Computed values

Ta2Si [I4/mcm] (at stoichiometry) was studied in PBEsol + transition-state theory with r2SCAN vibrations (remark: the same calculation in r2SCAN missed its lab check on diffusion in compounds; a lower path may exist), where its activation energy for net-transport (non-tracer) diffusion of Ta along the c axis at 300 °C equals 5.83 eV, its log₁₀(D_c / cm² s⁻¹) for net Ta transport at 100 °C (non-tracer) equals -79.3, its log₁₀(D_c / cm² s⁻¹) for net Ta transport at 300 °C (non-tracer) equals -51.9 and its log₁₀(D_c / cm² s⁻¹) for net Ta transport at 400 °C (non-tracer) equals -44.3.